[DFT (PBEsol)] N diffusion along the Σ3(111)[11̄0] symmetric tilt GB in fcc Rh (remark: the same calculation in r2SCAN missed its lab check): ΔE_sub of N relative to the most stable N state there = 1.04 eV, excess energy of N on an interstitial site over the most favorable N configuration there = 0.00 eV